Within DFT-HSE06, triclinic C$_{4}$H$_{24}$Cl$_{2}$N$_{8}$NiO$_{8}$S$_{4}$ (#2) (remark: doubtful: it includes the strain energy of another functional's geometry) is found to have a formation enthalpy of -0.46 eV per atom.

Within DFT-PBEsol, orthorhombic Mn$_{2}$CoNi$_{4}$ (#44) (remark: doubtful) is found to have a density of states within about 0.2 eV of the Fermi energy of 1.489 states/eV per atom, a degree of spin polarisation around E$_{F}$ of -14.90 % and a max. atomic spin moment m$_{s}$ of 2.391 μ_B.